DFT results

At the r2SCAN+rVV10 level, C22H22N4NiO4 (space group P-1) shows a net magnetic moment of 0.0 μB/atom.
At the r²SCAN level, IrNi$_3$Hf$_4$ (space group Pmm2, no. 25) shows a resistivity times mean free path along worst axis of 16.4 ×10⁻¹⁶ Ω m².
At the GW (G₀W₀@r2SCAN) level, CdMgSeS (space group P3m1, no. 156) shows a calculated least direct gap of 2.95 eV, a quasiparticle weight at valence top of 0.78, a quasiparticle weight at conduction bottom of 0.81, a calculated band gap with spin-orbit coupling of 2.83 eV and a calculated least direct gap with spin-orbit coupling of 2.83 eV.
According to r2SCAN shifted to the HSE06 gap, MoY$_6$O$_{12}$ (space group R$\bar{3}$, no. 148) has a refractive index at 589 nm (across c) of 2.16 and a refractive index at 589 nm (along c) of 2.12.
According to HSE06, PbAl$_2$Se$_4$O$_{12}$ (space group P1, no. 1) has a calculated least direct gap of 5.34 eV, a calculated band gap with spin-orbit coupling of 4.82 eV and a calculated least direct gap with spin-orbit coupling of 4.87 eV.
At the r²SCAN level, In$_2$Pd$_6$Sr$_3$ (space group Im$\bar{3}$m, no. 229) shows a plasma frequency of 2.97 eV, a rms Fermi velocity of 4.04 ×10⁵ m/s and a resistivity times mean free path of 24.3 ×10⁻¹⁶ Ω m².
According to r²SCAN, AuAg$_2$Sr (space group Cmcm, no. 63) has a reflectance (450 nm) of 65 %, a reflectance (550 nm) of 61 %, a reflectance (633 nm) of 64 % and a reflectance (650 nm) of 65 %.
According to r²SCAN, Cu$_3$La (space group Pmmn, no. 59) has a plasma frequency of 3.56 eV, a rms Fermi velocity of 3.84 ×10⁵ m/s, a resistivity times mean free path of 16.4 ×10⁻¹⁶ Ω m², a lowest plasma frequency of 2.25 eV, a highest plasma frequency of 4.14 eV and a resistivity times mean free path along best axis of 12.8 ×10⁻¹⁶ Ω m².